Ru monomer on Cu(100) with a quarter of the first-layer atoms replaced by Ag
functional: transition-state theory on r2SCAN+rVV10
remark: not checked against measurements; the adatom is metastable, as it's lower once it enters or rearranges the surface; the added element's arrangement is assumed
jump rate per path along the easiest diffusion direction at 25 °C: 210 s⁻¹
jump rate per path along the easiest diffusion direction at 100 °C: 25000 s⁻¹
jump rate per path along the easiest diffusion direction at 250 °C: 5.7e+06 s⁻¹
jump rate per path along the easiest diffusion direction at 400 °C: 1.2e+08 s⁻¹